First-principles data

Task: estimate the r²SCANh result for CuSO4 (No. 62).
Answer: computed band gap 2.8 eV

Task: estimate the r2SCAN meta-GGA result for LaPd5As3 (No. 63).
Answer: volume 18 Å³/atom